Calculated properties

WC predicts that rock-salt sodium iodide has a theoretical widest band gap in the vicinity of the Fermi level of 3.811 eV and a theoretical occupied-unoccupied gap of 3.811 eV. When it is measured, the band gap is 5.9 eV (300 K, Tl-activated scintillator).